Computed values

Within HSE06 on r2SCAN geometries, an In atom (with a share of the trapped electrons; neighbours O at 2.15, 2.26 and 2.31 Å; nearest metal Ga at 2.86 Å; 1.5 Å from the defect) at an O vacancy (charge 0; the missing O was bonded to 1 In and 2 Ga; nearest metals In at 1.5 Å, Ga at 1.9 Å, In at 3.2 Å, Ga at 3.2 Å and Ga at 3.4 Å) in amorphous indium gallium oxide with an atomic In:Ga ratio of 2:1 (remark: such values missed their lab check, which had only other elements; a learned potential made the glass; includes a lasting rearrangement of the glass; the sign means little, as η is near 1) is found to have an indium-115 quadrupolar coupling C_Q of 387 MHz and an electric field gradient asymmetry parameter of 0.89. An In atom (bonded to 5 O; 3.35 Å from the defect) at an O vacancy holding two H (charge +2; as one H on metal and a hydroxyl; the missing O was bonded to 2 In and 1 Zn; nearest metals Zn at 1.8 Å, In at 2.2 Å, In at 2.5 Å, In at 3.4 Å and In at 3.4 Å) in amorphous In-Zn oxide (In:Zn = 5:1) was studied in HSE06 on r2SCAN geometries (remark: such values missed their lab check, which had only other elements; a learned potential made the glass), where its indium-115 quadrupolar coupling C_Q equals 326 MHz.